Crystal	Space group	System	Functional	Remark	Result
α-Al2O3	R-3c	Y on Al's site next to Zn on Al's site, charge 0, spin 1/2, about C1 symmetry, nucleus: Al with 6 O at 1.84 to 1.98 Å, 1.87 Å from the atom with the most spin	r2SCAN on HSE06 geometries	the isotropic part lacks core polarization	isotropic ²⁷Al hyperfine coupling a -17.5 MHz; axial ²⁷Al hyperfine coupling b (A∥ = a + 2b) 0.74 MHz
tungsten on the hafnium site near the a-HfO2/1L-WSe2 interface	-	1.8 Å into the amorphous HfO2 from interface 1, at a site bonded to 5 O	TASK	one site in one model; one charge is only metastable; includes a wider rearrangement of the stack; the same calculation in HSE06 missed its lab check	transition level above valence band of monolayer WSe2 (+1/0) 1.59 eV